DFT results

DFT-PBEsol predicts that ZrTiVS6 (P3m1, #156) has an electronic density of states near the Fermi level (within about 0.2 eV) of 0.247 states/eV per atom, an electron spin polarization in an energy window around EF of 64.49 % and a highest spin magnetic moment among all atomic sites of 1.347 μ_B.
HISS gives V3B4 (Immm, #71) (ε_[100] = -2%, uniaxial) an electronic density of states near the Fermi level (within about 0.2 eV) of 0.263 states/eV per atom, an energy relative to the unstrained structure of 7.302 meV atom⁻¹ and a uniaxial tensile stress (negative in compression) of -14.49 GPa.
DFT-PBEsol predicts that Mo2Cu (I4/mmm, #139) has an electronic density of states near the Fermi level (within about 0.2 eV) of 1.071 states/eV per atom, a Fermi-surface average of vF of 2.636 10⁵ m/s, a polycrystalline shear modulus in the Voigt-Reuss-Hill approximation of 71.09 GPa, a Young's modulus (Voigt–Reuss–Hill average) of 193.3 GPa, a c11 of 319.7 GPa and a c12 of 213.6 GPa.
DFT-r2SCAN predicts that RuCuZn (P4/nmm, #129) has an electronic density of states near the Fermi level (within about 0.2 eV) of 0.471 states/eV per atom.
WC predicts that AgCu8 (I4/mmm, #139) (+2.4% (001) biaxial strain) (remark: doubtful: the k-mesh, or the interpolation on it, may be too coarse) has an electronic density of states near the Fermi level (within about 0.2 eV) of 0.300 states/eV per atom.
DFT (LDA) predicts that CaLaTeSe (R3m, #160) has an electronic density of states near the Fermi level (within about 0.2 eV) of 0.422 states/eV per atom and a Fermi-surface average of vF of 5.391 10⁵ m/s.
DFT-PBEsol predicts that FeNiZn2 (P4/mmm) has an electronic density of states near the Fermi level (within about 0.2 eV) of 0.535 states/eV per atom, a Fermi-surface average of vF of 4.218 10⁵ m/s, an electron spin polarization in an energy window around EF of -38.99 %, a polycrystalline shear modulus in the Voigt-Reuss-Hill approximation of 70.42 GPa, a Young's modulus (Voigt–Reuss–Hill average) of 184.6 GPa and a c11 of 280.2 GPa.
r2SCAN+rVV10 gives Mo4Pt3Cu (Cmm2, #35) an electronic density of states near the Fermi level (within about 0.2 eV) of 0.618 states/eV per atom.
HSEsol gives Y3NiCu2Al3 (P-62m, #189) an electronic density of states near the Fermi level (within about 0.2 eV) of 0.587 states/eV per atom.
DFT-HSE06 gives Ti3Au (P4/mmm, #123) an electronic density of states near the Fermi level (within about 0.2 eV) of 0.560 states/eV per atom and a Fermi-surface average of vF of 2.933 10⁵ m/s.
LAK gives hexagonal MgB2 an electronic density of states near the Fermi level (within about 0.2 eV) of 0.214 states/eV per atom and a Fermi-surface average of vF of 8.876 10⁵ m/s.
DFT-HSE06 predicts that PtCdAg2 (P4mm) has an electronic density of states near the Fermi level (within about 0.2 eV) of 0.241 states/eV per atom and a Fermi-surface average of vF of 11.85 10⁵ m/s.
SOGGA11 gives Al2AsSb (R-3m, #166) an electronic density of states near the Fermi level (within about 0.2 eV) of 0.381 states/eV per atom and a Fermi-surface average of vF of 8.409 10⁵ m/s.
DFT-r2SCAN predicts that Bi2O2Te (I4/mmm) (+3% uniaxial strain along [001], other dimensions held) has an electronic density of states near the Fermi level (within about 0.2 eV) of 0.052 states/eV per atom, an energy relative to the unstrained structure of 5.901 meV atom⁻¹ and a uniaxial tensile stress (negative in compression) of 2.995 GPa.
mBEEF gives SnCu (Cmcm) an electronic density of states near the Fermi level (within about 0.2 eV) of 0.319 states/eV per atom and a Fermi-surface average of vF of 11.59 10⁵ m/s.
LAK gives TiV2Ru (F-43m, #216) (pressurized to 9 GPa) an electronic density of states near the Fermi level (within about 0.2 eV) of 1.169 states/eV per atom and a Fermi-surface average of vF of 3.614 10⁵ m/s.